Compound	Symmetry	Case	Method	Remark	Result
bare amorphous InGaZnO$_4$ substrate	-	F atom (bonded to B; one of 2 alike) of intact adsorbed BF3, surface concentration Γ = 0.86 nm⁻²	HSE06 ΔSCF on r2SCAN+rVV10 geometries	its lab check passed, but had no case like this; one small patch, and a learned potential made the glass	F 1s core-electron binding energy (CEBE) from the adsorbate-free substrate's vacuum level on a scale anchored to one measured line 691.74 eV
the Σ31 (651)[-111] symmetric tilt grain boundary in CsCl-type RuAl	-	-	DFT-PBEsol	not checked against measurements	γ$_{GB}$ 1.571 J/m2
polar orthorhombic (Pca21) ZrO2 with Mo on 12.5% of the cation sites and compensating vacancies on 6.25% of the cation sites	-	stress-free, one quasi-random Zr26Mo4O64 cell	r2SCAN+rVV10	-	effective CN of Mo 4.6; average bond length of Mo 1.858 angstrom; effective CN of Zr 6.4; average bond length of Zr 2.130 angstrom; effective CN of O 2.8; average bond length of O 2.072 angstrom
addition reaction MoOCl$_4$ + H$_2$O → Mo(OH)$_2$Cl$_4$ in the gas phase	-	-	transition-state theory with Eckart tunneling on ωB97M-V//ωB97X-D3(BJ)	not checked against measurements; may be far slower at low pressure	log10(k$_∞$/cm³ molecule⁻¹ s⁻¹) at 100 °C -30.6; log10(k$_∞$/cm³ molecule⁻¹ s⁻¹) at 200 °C -27.1; log10(k$_∞$/cm³ molecule⁻¹ s⁻¹) at 300 °C -24.7; log10(k$_∞$/cm³ molecule⁻¹ s⁻¹) at 400 °C -22.9
tetragonal (P42/nmc) HfO$_2$ co-doped with 6.25 at.% Al and 6.25 at.% V (cation basis)	-	fully relaxed, single Hf$_{28}$Al$_2$V$_2$O$_{64}$ SQS	hybrid DFT (HSE06)	the same calculation in r2SCAN+rVV10 missed its lab check; the tetragonal cell is distorted, and is tetragonal only on average	mean static dielectric constant at fixed strain 29.8; lowest eigenvalue of the clamped static dielectric tensor 19.6; middle principal static relative permittivity at fixed strain 33.8; largest eigenvalue of the static dielectric tensor at fixed strain 36.0
In-Ga-O in the amorphous phase (In:Ga at. ratio 1:5)	-	H atom (neighbours Ga at 1.65 Å (which has 4 O), In at 2.04 Å (5 O); nearest O at 2.53 and 2.54 Å) at an O vacancy holding one H (charge 0; as H on metal; the missing O was bonded to 1 In and 3 Ga; nearest metals Ga at 1.9 Å, Ga at 2.1 Å, In at 2.3 Å, Ga at 2.3 Å and In at 3.5 Å)	HSE06 on r2SCAN geometries	not checked against measurements; a learned potential made the glass; it may ionize in a larger cell; this form is never the stable one in HSE06	isotropic hyperfine coupling a$_{iso}$(¹H) 46.5 MHz; smallest-magnitude eigenvalue of the ¹H hyperfine matrix 43.0 MHz; second-strongest principal hyperfine coupling to the hydrogen-1 nucleus 44.4 MHz; ¹H HFCC (largest-magnitude principal component) 52.2 MHz
two-atom system of uncharged S and Os in free space	-	ΔE = E$_{pair}$ − ΣE_atom, lowest electronic state identified	scalar-relativistic LDA	not checked against measurements	potential energy of interaction with the atoms 0.7 Å apart 540.4 eV; potential energy of interaction with the atoms 0.8 Å apart 326.4 eV; potential energy of interaction with the atoms 0.9 Å apart 197.9 eV
gaseous CrO2H2⁺	-	doublet, rearranged, cation of: dihydridodioxochromium	ωB97X-D3(BJ)	-	E$_{ZPE}$ 0.650 eV; lowest harmonic vibrational frequency 258 cm⁻¹; largest harmonic wavenumber 3778 cm⁻¹
LuSi	Cmcm	point defect Vac$_{\mathrm{Lu}}$	PBEsol + dilute-defect thermodynamics with r2SCAN vibrations	the same calculation in r2SCAN missed its lab check on diffusion in compounds	log10 of the equilibrium defect site fraction (per lattice site) at 400 °C, on-stoichiometry -16.3; log10 c$_{eq}$ (per lattice site) at 400 °C, Lu-rich by 0.2 at.% -30.1; log10 c$_{eq}$ (per lattice site) at 400 °C, Si-rich by 0.2 at.% -9.0
Sn adatom defect in free-standing monolayer h-BN	-	-	hybrid DFT (HSE06)	-	stable charge state at midgap Fermi level 0.00 e; upper end of the range of stable charges 1 e; most negative thermodynamically stable charge -1 e
reaction Al(CH3CH(CH2)CH3)(EtCp)* → Al(EtCp)* + CH3CH(CH2)CH3* on Al/Ir-terminated IrAl(110)	-	-	optB88-vdW//rev-vdW-DF2	this method puts whole depositions too far uphill	energy change of the surface reaction, each species adsorbed on its own 0.06 eV
bare W(110)	-	reaction AlMe3 → C3H8Al* + H* (by C-H scission; AlMe3 = trimethylaluminium), 1.13 nm² cell, gas at 10 Pa	transition-state theory on rev-vdW-DF2//r2SCAN+rVV10	this method missed its lab check on sticking probabilities; a lower path may exist; with estimated vibrations	lg(r$_{net}$ / s⁻¹) per site, competing pathways excluded, T = 150 °C 4.5; lg(r$_{net}$ / s⁻¹) per site, competing pathways excluded, T = 250 °C 4.4; lg(r$_{net}$ / s⁻¹) per site, competing pathways excluded, T = 350 °C 4.4; lg(r$_{net}$ / s⁻¹) per site, competing pathways excluded, T = 450 °C 4.4